Computed values

We ran PBEsol on HSE06 geometries on the Si-C pair (Si_Al–C_Al) in α-aluminium oxide (R-3c, No. 167) (charge +1, spin 1/2, about C3 symmetry, nucleus: Al with 6 O at 1.88 to 1.96 Å, 2.76 Å from the atom with the most spin) (remark: the isotropic part lacks core polarization) and found that its ²⁷Al isotropic hyperfine coupling constant is -2.65 MHz and its ²⁷Al anisotropic hyperfine constant b (A∥ = a + 2b) is 1.70 MHz. When the Zr-Mg pair (Zr_Al–Mg_Al) in aluminium nitride (AlN) (charge +1, spin 1/2, about Cs symmetry, nucleus: Al with 4 N at 1.87 to 1.91 Å, 1.91 Å from the atom with the most spin, mean of 2 alike) is calculated with DD-PBE0 on HSE06 geometries (remark: the isotropic part lacks core polarization), the ²⁷Al isotropic hyperfine coupling constant is -26.4 MHz and the ²⁷Al anisotropic hyperfine constant b (A∥ = a + 2b) is 1.05 MHz.